Computed values

| Crystal | Symmetry | Case | Theory | Remark | Result |
|---|---|---|---|---|---|
| ordered Ga$_{0.25}$Al$_{0.75}$P | P-43m | Ir$_{\mathrm{Al}}$, chemically ordered alloy | r2SCAN with HSE06 band edges | spin-orbit coupling matters here, and is left out; less sure for a partly filled d or f shell; a charge may not be stable | charge-state transition level (−/2−) referenced to the VBM 2.29 eV; charge-state transition level (−/2−) under the CBM 0.02 eV |
| bare GeO$_{2}$(110) in the rutile structure | - | ordered monolayer of the amine C6H7N (R-NH2 → RNH2*, R = phenyl) | BEEF-vdW on rev-vdW-DF2 geometries | this kind of calculation missed its lab check; sensitive to the slab's thickness; at one density or more, not every molecule is bonded to the surface | surface density that minimises the energy per adsorbed molecule (2.8, 3.74 and 4.2 compared) 2.80 molecules/nm² |